{"compound": "LaNaCs2Sb2", "space_group": "Ibam", "method": "DFT-r2SCAN", "computed band gap E_g [eV]": 1.4}
{"compound": "gamma-lead tetragermanate", "method": "DFT-HSE06", "computed minimum vertical gap between the valence and conduction bands [eV]": 5.40}
{"compound": "Sn3CuBa", "space_group": "I4mm", "method": "DFT-r2SCAN", "mass density [g cm⁻³]": 6.87, "cohesive energy E_c [eV per atom]": 3.56, "DOS at the Fermi level [per eV per atom]": 0.25}
{"compound": "strontium metatantalate", "space_group": "P6_3/mcm", "method": "PET-MAD, harmonic (on a structure that the potential relaxed and DFT didn't)", "MLIP-predicted lowest ω_opt(Γ) (< 0 if imaginary) [cm⁻¹]": 31, "ML-potential frequency of the top Gamma-point phonon excluding the LO shift [cm⁻¹]": 741, "lowest phonon frequency at cell-doubling wavevectors from a machine-learning potential (negative if imaginary) [cm⁻¹]": 29, "most negative phonon frequency (MLIP, 0 if no imaginary modes) [cm⁻¹]": 0, "phonon ω_max (MLIP) [cm⁻¹]": 759, "first moment of the normalised phonon DOS from a machine-learned potential [cm⁻¹]": 343}